SiO2(101) (α-cristobalite, single SiOH: 4.9 nm⁻²), O atom (in GeH3O3; bonded to H and O; accepting an H bond from O, donating an H bond to O) of the adsorbed product of the step O-GeH3* + O3 → O-GeH2(OOOH)* (earlier: Ge2H6 binds at O-H and loses GeH3 as GeH4; GeH3 = germyl), adsorbate coverage of 0.61 per nm²
functional: PBEsol ΔSCF on r²SCAN+rVV10 geometries
remark: not checked against measurements; the product may have lower forms
O 1s binding energy shift relative to O bonded to O in gas-phase O3: -2.33 eV

amorphous In-Zn-O with In:Zn = 5:1, O atom (neighbours Zn at 1.90 Å (which has 4 O), In at 2.14 Å (5 O), In at 2.17 Å (6 O), In at 2.48 Å (7 O); 3.91 Å from the defect) at an O vacancy holding one H (charge -1; as H on metal; the missing O was bonded to 3 In; nearest metals In at 1.9 Å, In at 2.0 Å, In at 3.4 Å, In at 3.5 Å and Zn at 3.5 Å)
functional: LAK ΔSCF on r²SCAN geometries
remark: not checked against measurements; a learned potential made the glass; it may ionize in a larger cell; metals trap two of the electrons, and in HSE06 such forms are almost never as stable as charge +1; without the cell's charged background, about 0.2 eV higher per unit of positive charge
oxygen 1s core-level binding energy minus its mean value in the film without defects: -0.90 eV

nitrided SiO2 on the (11-20) face of 4H-SiC, O atom (bonded to 1 H at 0.97 Å and 2 Si at 1.74 to 1.75 Å; bonded to the added H; 3.3 Å into the amorphous SiO2 from the interface) at interstitial H (charge +1; 3.1 Å into the amorphous SiO2 from the interface) in a stack
functional: r²SCAN ΔSCF on HSE06 geometries
remark: atoms' shifts narrowly missed their lab check; one small model of the interface
O 1s binding energy shift relative to the average inside the defect-free amorphous SiO2: 4.05 eV

uncovered (0001) face of ruthenium, O atom (bonded to H and P; one of 2 alike) of intact adsorbed BuPO3H2, adsorbate coverage of 0.63 per nm²
functional: PBEsol ΔSCF on r²SCAN+rVV10 geometries
remark: not checked against measurements
core-level O 1s binding-energy shift (relative to O bonded to H and P in gaseous BuPO3H2, after adding the adsorbate-free surface's work function): -1.42 eV